La_Si defect near the polar-face SiO2/4H-SiC interface, 3.0 Å into the amorphous SiO2 from interface 2, the C face, (000-1), of 4H-SiC against SiO2, at a site bonded to 1 C + 3 O by HISS (remark: one site in one model; shallow levels aren't counted; includes a wider rearrangement of the stack) => trap charge state in equilibrium with EF at Ev of 4H-SiC 1 e, most stable charge state when EF lies at the CBM of 4H-SiC -1 e